Computed values

We ran harmonic transition-state theory on r2SCAN+rVV10//rev-vdW-DF2 on CH<sub>2</sub>CCH* + O* -> CH<sub>2</sub>CC* + OH* on Mo (111) (remark: the same calculation in rev-vdW-DF2 missed its lab check on barriers) and found that its log10 of the forward rate constant in s⁻¹ (200 °C, per site at unit coverages) is -0.7, its log10 of the forward rate constant in s⁻¹ (300 °C, per site at unit coverages) is 1.7, its log10 of the forward rate constant in s⁻¹ (400 °C, per site at unit coverages) is 3.4 and its log10 of the backward rate constant in s⁻¹ (300 °C, per site at unit coverages) is 3.5.

When CHCHCHCHCH* + O* -> CHCHCHCHC* + OH* on Ru (0001) is calculated with harmonic transition-state theory on optB88-vdW//rev-vdW-DF2 (remark: the same calculation in rev-vdW-DF2 missed its lab check on barriers), the log10 of the forward rate constant in s⁻¹ (200 °C, per site at unit coverages) is -0.7, the log10 of the forward rate constant in s⁻¹ (300 °C, per site at unit coverages) is 1.8, the log10 of the forward rate constant in s⁻¹ (400 °C, per site at unit coverages) is 3.5 and the log10 of the backward rate constant in s⁻¹ (300 °C, per site at unit coverages) is 3.5.

When CH<sub>3</sub>C(CH<sub>2</sub>)OH(ads) → CH<sub>3</sub>C(CH)OH(ads) + H(ads) on the Rh(111) surface is calculated with harmonic transition-state theory on rev-vdW-DF2 (remark: this method missed its lab check on barriers), the log10 of the forward rate constant in s⁻¹ (200 °C) is 10.2, the log10 of the forward rate constant in s⁻¹ (300 °C) is 10.8, the log10 of the forward rate constant in s⁻¹ (400 °C) is 11.1, the log10 of the backward rate constant in s⁻¹ (300 °C, per site at unit coverages) is 8.1 and the log10 of the reaction probability per collision from the gas (300 °C) is 0.0.

When decomposition of surface-bound Mo(C<sub>6</sub>H<sub>6</sub>) to Mo* and C<sub>6</sub>H<sub>6</sub>* on Si-terminated tetragonal MoSi<sub>2</sub> (112) is calculated with harmonic transition-state theory on RPBE//rev-vdW-DF2 (remark: only an estimate, as no saddle converged), the log10 of the forward rate constant in s⁻¹ (200 °C) is -4.5, the log10 of the forward rate constant in s⁻¹ (300 °C) is -1.4, the log10 of the forward rate constant in s⁻¹ (400 °C) is 0.8 and the log10 of the backward rate constant in s⁻¹ (300 °C, per site at unit coverages) is 13.1.